Fe2BiLaO6 [R32, rhombohedral], ISPIN = 1 | DFT-PBE | density of states within about 0.2 eV of the Fermi energy 1.204 states/eV per atom
MoSiC2 [P-4m2] | RPBE | density of states within about 0.2 eV of the Fermi energy 0.703 states/eV per atom | average band velocity magnitude at EF 3.757 10⁵ m/s